interstitial F in amorphous In2O3, at a site where it rests at charge -1 as a fluoride ion, with F bonded to In at 2.11 Å, In at 2.28 Å, Fermi level at the conduction band minimum, against ½F2
functional: HISS
remark: a learned potential made the glass; not checked against measurements; one site in one model
defect formation energy, q = -1: -2.95 eV